Calculated properties

Mn2PdNi, thin (110)-oriented layer, ≈8-Å-thick layer with the outermost Mn substituted by V, indices in the ordered crystal's lattice basis | PBE | E_vac − EF 4.2 eV
CuBiOTe in P4/nmm, neutral Va_O, 32-atom supercell, referenced to the pure elements | PBEsol | E_f 3.1 eV
WMoS2Te2 in Cm, two-dimensional (2D) nanosheet, layer count 1 | r2SCAN+D3(BJ) | mean nearest-neighbour distance 2.507 Å | vertical distance between the top and bottom atoms 3.691 Å | lattice parameter along the a axis 3.345 Å | unit cell dimension b 5.776 Å
Rh2O3(II)-type Al2O3 | PBE+D3(BJ) | theoretical band-gap energy 5.6 eV; vs experiment: Al2O3 (phase not stated): band gap 9.0 eV